Crystal & Space group & System & Functional & Remark & Result \\
\hline
beta-gallium oxide & C2/m & Sn$_{Ga}$–V$_{Ga}$, charge -2, on the Ga site with 4 O at 1.84 to 1.87 Å, atom: O with 3 Ga at 1.89 to 1.94 Å, 2.0 Å from the defect & PBEsol ΔSCF on r2SCAN geometries & such values missed their lab check & O 1s BE shift referenced to the same crystallographic site in the pristine host -1.82 eV; O 1s core-level shift with respect to the site-averaged pristine bulk value -1.71 eV \\
RuCp2 adsorbed on Si0.5Ge0.5(100)-(2×1), with one H on each dimer atom & - & coverage 0.82 per nm², intact & RPA+rSE@PBEsol//r2SCAN+rVV10 & not checked against measurements; one random arrangement of the alloy & adsorption energy (negative if bound) -0.56 eV \\
wurtzite-structure AlN with 16.7% of its cation sites occupied by Fe & - & stress-free, one quasi-random Al40Fe8N48 cell, single domain & HSE06 hybrid DFT & not checked against measurements; an electronic state is unsure & elastic constant C$_{11}$ 378 GPa; elastic constant C$_{12}$ 143 GPa; elastic constant C$_{13}$ 118 GPa; elastic constant C$_{33}$ 354 GPa; elastic constant C$_{44}$ 111 GPa \\
amorphous InGaZnO$_{4}$ (a-InGaZnO$_{4}$) & - & O atom (neighbours Ga at 1.91 Å (which has 4 O), Ga at 1.96 Å (5 O), Ga at 1.97 Å (3 O), In at 2.47 Å (6 O); 3.25 Å from the defect) at an O vacancy (charge 0; the missing O was bonded to 1 Ga and 3 Zn; nearest metals Ga at 1.5 Å, Zn at 1.5 Å, Zn at 2.6 Å, Zn at 2.7 Å and Ga at 3.6 Å) & LAK with a full core hole on r2SCAN geometries & such values missed their lab check; a learned potential made the glass & E$_{onset}$(with defect) − E$_{onset}$(without defect) for the same atom's O K-edge absorption -0.11 eV; O K-edge XAS spectral centroid relative to that of the same atom in the absence of the defect -0.06 eV \\
anatase TiO2 with 1 Pb for Ti and 2 interstitial H in 8 formula units & - & lowest arrangement found, stress-free, space group P2 & r2SCAN+rVV10 & not checked against measurements & average Ti bond length 1.931 Å; minimum first-shell bond length R$_{min}$ of Ti 1.820 Å; CN_eff(Ti) 5.6; maximum atomic displacement of Ti relative to its ideal position 0.29 Å; average Pb bond length 2.491 Å; minimum first-shell bond length R$_{min}$ of Pb 2.450 Å \\
dissociation of adsorbed cyclo[C(CH$_{2}$CH$_{3}$)CH(O)CHCHCHCH] into cyclo[C(CH$_{2}$CH$_{2}$)CH(O)CHCHCHCH]* and H* on Ru(10-15) & - & - & harmonic transition-state theory on RPBE//rev-vdW-DF2 & - & log10(k$_{f}$/s⁻¹) at 200 °C 7.2; log10(k$_{f}$/s⁻¹) at 300 °C 8.2; log10(k$_{f}$/s⁻¹) at 400 °C 8.8; log10 of the backward rate constant in site⁻¹ s⁻¹ at 300 °C and unit coverages 5.3 \\
tin at the Σ7 (321)[-111] symmetric tilt grain boundary in body-centered cubic molybdenum & - & one solute atom per 0.93 nm² & DFT (PBEsol) & only its sign in r2SCAN was checked against measurements & Rice-Wang change in work of separation per solute atom, solute at its most stable site on either fracture surface (negative if embrittling) -1.79 eV \\
P-doped silica glass (PSG, atomic P/Si = 1/8, Si$_{32}$P$_{4}$O$_{74}$ supercell) & - & one Kr atom, at one cell's lowest site, centred 3.02 Å from the nearest atom of the undisturbed glass, closest contact Kr to O 3.21 Å & r2SCAN+rVV10 & not checked against measurements; the glass is a bond-switching model & energy of solution from the gas phase (negative if energetically favourable) -0.23 eV; zero-point energy correction to the solution energy 0.01 eV \\
gaseous NMe2 & - & name: dimethylaminyl radical & r2SCAN-D4//ωB97X-D3(BJ) & a ground state's spin is unsure; the ion is taken intact, though it has a lower isomer & adiabatic ionisation energy 8.61 eV \\
pair of neutral Nb and Sn atoms in vacuum & - & lowest electronic state found, spin-unrestricted & scalar-relativistic r2SCAN & - & difference between the numbers of majority- and minority-spin electrons at 0.35 Å 3; difference between the numbers of majority- and minority-spin electrons at 0.4 Å 3; difference between the numbers of majority- and minority-spin electrons at 0.45 Å 3; difference between the numbers of majority- and minority-spin electrons at 0.5 Å 7; difference between the numbers of majority- and minority-spin electrons at 0.6 Å 1; difference between the numbers of majority- and minority-spin electrons at 0.7 Å 1 \\
amorphous In-Ga-Zn oxide (In:Ga:Zn = 1:4:1) & - & O atom (bonded to 1 In and 2 Ga; 2.71 Å from the defect) at interstitial H (charge -1; as H on metal; nearest metals Ga at 1.6 Å, Zn at 2.5 Å, Ga at 2.7 Å, In at 2.9 Å and In at 3.3 Å) & r2SCAN meta-GGA & not checked against measurements; a learned potential made the glass; usually not the lowest form at this charge; without the cell's charged background, about 0.2 eV higher per unit of positive charge; with the core hole its sign may differ & O 1s BE shift (initial state only) vs. mean O BE of the defect-free film -0.32 eV; O 1s BE shift (initial state only, same atom, defective minus pristine) -0.48 eV \\
Ag & Fm-3m & interstitial F & RPBE + defect scattering theory & - & specific residual resistivity (dilute limit) 3.46 μΩ cm per at.% \\
YF$_{3}$(010) surface & - & reaction Y* + 3 F* + SiI4(g) → Y vacancy + YF2I(g) + SiFI3(g) at a top Y atom (originally bonded to 8 F), 1.66 nm² cell & rev-vdW-DF2//r2SCAN+rVV10 & r2SCAN+rVV10 missed its lab check on which materials etch & overall energy of reaction per atom etched 5.22 eV \\
the reaction MoF5* + SiI3* → MoF4* + SiFI3* on Si-terminated tetragonal MoSi2(112) & - & - & r2SCAN+rVV10//rev-vdW-DF2 & the same calculation in rev-vdW-DF2 missed its lab check; only an estimate, as no saddle converged & E$_{act}$ vs. separately adsorbed reactants 3.26 eV \\
gas-phase dissociative electron attachment e⁻ + BH(OMe) → BH⁻ + OCH3 & - & - & CCSD(T)//ωB97X-D3(BJ) & not checked against measurements & thermodynamic threshold (T = 0 K) 4.89 eV \\
Cl-for-O substitution in amorphous In-Zn oxide with 1 In to every 2 Zn & - & at an O site originally bonded to Zn at 2.02 Å, In at 2.09 Å, In at 2.13 Å, Zn at 2.22 Å, Fermi level at the conduction band minimum, against ½Cl2 and ½O2 & HISS & a learned potential made the glass; not checked against measurements; one site in one model; may include the glass's own relaxation; the ion has left its site, so it's more like an interstitial near a neutral vacancy & formation energy in charge state -1 1.76 eV \\